Calculated properties

formula & space group & system & theory & remark & result \\
\hline
hexagonal carbon & No. 194 & graphitic phase, sheared on the (0001) plane in the [1-100] direction, remaining stresses zero & rev-vdW-DF2 & so low a stress is rough, and there may be a later peak & true shear stress (at 7.4% shear strain) 0.20 GPa; true shear stress (at 7.9% shear strain) 0.19 GPa; true shear stress (at 8.8% shear strain) 0.16 GPa; true shear stress (at 10.5% shear strain) 0.03 GPa \\
gas-phase O-loss channel [ZrOI]⁺ → [ZrI]⁺ + O & - & - & ωB97M-V//ωB97X-D3(BJ) & not checked against measurements & dissociation energy at 0 K 7.18 eV \\
transition state of the gas-phase ligand exchange Cu(iPr-amd) + SiH3N(CH3)2 → Cu(N(CH3)2) + SiH3N(C(CH3)(NCH(CH3)2))(CH(CH3)2) & - & singlet path, step 1 of 2; iPr-amd: N,N'-diisopropylacetamidinate & ωB97X-D3(BJ) & - & Cu-N distance (bond that the reaction breaks) 1.87 Å; Cu-N Mayer bond order (bond that the reaction breaks) 0.72; Si-N distance (bond that the reaction breaks) 1.85 Å; Si-N Mayer bond order (bond that the reaction breaks) 0.77; Cu-N distance (bond that the reaction forms) 1.95 Å; Cu-N Mayer bond order (bond that the reaction forms) 0.56 \\
HfO2 (polar orthorhombic Pca2₁) doped with Ba on 3.12% of the cation sublattice and charge-balanced by vacancies on 1.56% of O sites & - & Hf31BaO63 SQS (one configuration), (111) film, in-plane strain -2% biaxial, single domain, long axis labelled 1, polarization axis labelled 3 with its sense taken from the fluorite parent & LDA & not checked against measurements & elastic constant C11 445 GPa; elastic constant C22 387 GPa; elastic constant C33 366 GPa; elastic constant C23 130 GPa; elastic constant C13 145 GPa; elastic constant C12 184 GPa \\
bare TiN(100) surface & - & reaction [C4H9S]* + Ru(C6H6)(chd) → [C4H9S]Ru(C6H6)* + chd (Ru(C6H6)(chd) = (benzene)(1,3-cyclohexadiene)ruthenium) at a full inhibitor layer of butanethiol (bound by BuSH → C4H9S* + ½ H2; 5.6 per nm²), 1.78 nm² periodic slab, gas held at 10 Pa & transition-state theory on optB88-vdW//r2SCAN+rVV10 & not checked against measurements; from a constrained structure, not a true saddle; its electronic state is in doubt; the reference layer relaxed to a lower form; with estimated vibrations & Arrhenius activation energy of the reaction from the adsorbed state (250 °C) 5.67 eV; log10 of the rate constant of the reaction from the adsorbed state in s⁻¹ (250 °C) -41.6; log10 of the reaction probability per collision (250 °C) -54.7 \\
reaction Ru(cod)* + O* → Ru(cyclo[CCH2CH2CHCHCH2CH2CH])* + OH* on Ru(0001) & - & cod: 1,5-cyclooctadiene & optB88-vdW//rev-vdW-DF2 & the same calculation in rev-vdW-DF2 missed its lab check & activation barrier from the separately adsorbed reactants 1.24 eV \\
isolated system of one neutral vanadium atom and one neutral technetium atom & - & lowest electronic state found, interaction energy divided by the bare nuclear Coulomb repulsion & scalar-relativistic r2SCAN & not checked against measurements; r2SCAN's free V atom has a configuration that isn't the lowest in CCSD(T); r2SCAN's free Tc atom has a configuration that isn't the lowest in CCSD(T) & screening function (1.5 Å apart) -2.25e-05; screening function (1.6 Å apart) -0.000287 \\
first transition state in the aqueous cleavage of the Al-O bond of Al(OH)2(H2O)-OSi(OH)3 (a cluster model of a silicate of Al) by HF with H3O⁺ & - & 3 further explicit waters, etchant at 1 mol/L, its parts already together, a path on which the metal first binds the new group; at this point: Al-F forms and H transfer & ωB97M-V/SMD//B3LYP-D4 & - & Al-O Wiberg bond order (bond to the leaving group) 0.59; intrinsic atomic orbital charge on the central Al 1.56 e; intrinsic atomic orbital charge on the leaving O -1.06 e; Al-F Wiberg bond order (forming bond) 0.14 \\
alpha-gallium nitride & - & Sr_Ga defect & HSE06 & not checked against measurements & highest stable charge 1 e; lowest stable charge -1 e \\
SiClF3 on Si/Ti-terminated Ti5Si3(0001) & - & - & RPBE//rev-vdW-DF2 & the same calculation in rev-vdW-DF2 missed its lab check on binding energies; its magnetic state may differ from rev-vdW-DF2's; the program warned about an electronic state; some starts fell apart, so it may be short-lived & harmonic free energy of adsorption at 10 Pa (200 °C) 0.50 eV; harmonic free energy of adsorption at 10 Pa (300 °C) 0.76 eV; harmonic free energy of adsorption at 10 Pa (400 °C) 1.02 eV \\
bare W(100) & - & one impact of a neutral 15 eV He atom, incident along the normal, on a line that passes 0.53 Å from W at the top and 1.73 Å from W 1.5 Å below the top, slab at 0 K, depths below the host's highest atom, negative above it & r2SCAN molecular dynamics & one trajectory, not a mean & depth of the projectile (at 14.3 fs) -1.18 Å; depth of the projectile (at 16.9 fs) -1.51 Å; depth of the projectile (at 22 fs) -2.20 Å; depth of the projectile (at 24.5 fs) -2.56 Å; depth of the projectile (at 27 fs) -2.92 Å; depth of the projectile (at 32 fs) -3.64 Å \\
cyclo[CH(SiCl2)CHCHCHCH] adsorbate on C54-structured TiSi2(111) with Si termination & - & - & rev-vdW-DF2 & - & net Bader charge on the adsorbate -0.45 e; work function change on adsorption (one adsorbate per 1.36 nm²) 0.18 eV; highest harmonic wavenumber of the adsorbate 3131 cm-1 \\
LaZn2Al2 & I4/mmm & r2SCAN structure & PBEsol & - & ballistic conductance per area (across the (001) plane) 0.341 ×10¹⁵ S/m²; ballistic conductance per area (across the (100) plane) 0.472 ×10¹⁵ S/m²; ballistic conductance per area (across the (110) plane) 0.443 ×10¹⁵ S/m²; ballistic conductance per area (across the (101) plane) 0.463 ×10¹⁵ S/m²; ballistic conductance per area (across the (111) plane) 0.439 ×10¹⁵ S/m² \\
gas-phase reaction SiH4 → SiH2 + H2 & - & - & transition-state theory on ωB97M-V//PBE0-D3(BJ) & not checked against measurements; the saddle lies below the separated products & log10 of the high-pressure rate constant in s⁻¹ (200 °C) -11.7; log10 of the high-pressure rate constant in s⁻¹ (300 °C) -7.1; log10 of the high-pressure rate constant in s⁻¹ (400 °C) -3.9 \\
diamond cubic silicon & No. 227 & C_i-B_Si associate, charge state +1 & r2SCAN & such values missed their lab check; one k-point can split like atoms by about 0.3 eV; the frozen core may make Si's shifts 10 to 20% too large & initial-state Si 2p binding-energy shift from the perfect crystal (mean over 3 atoms 2.3 Å from the defect's centre) 1.10 eV; initial-state Si 2p binding-energy shift from the perfect crystal (one atom 2.6 Å from the defect's centre) 0.26 eV; initial-state Si 2p binding-energy shift from the perfect crystal (mean over 6 atoms 3.7 Å from the defect's centre) 0.40 eV; initial-state Si 2p binding-energy shift from the perfect crystal (mean over 3 atoms 3.9 Å from the defect's centre) 0.35 eV; initial-state Si 2p binding-energy shift from the perfect crystal (mean over 3 atoms 4.0 Å from the defect's centre) 0.26 eV \\
4H-silicon carbide & - & V_Si-Mg_Si associate, 4H polytype, charge +1, spin 3/2, on the quasi-cubic site of Si and the quasi-cubic site of Si, about C1 symmetry, nucleus: Si with 4 C at 1.83 to 1.90 Å, 1.83 Å from the atom with the most spin & HSE06 & a state with opposed spins is lower; the ground state is unsure & net spin on the atom (in its Voronoi cell) 0.012 electrons; net s spin on the atom (in its PAW sphere) -0.004 electrons; net p spin on the atom (in its PAW sphere) -0.008 electrons; net d spin on the atom (in its PAW sphere) 0.012 electrons \\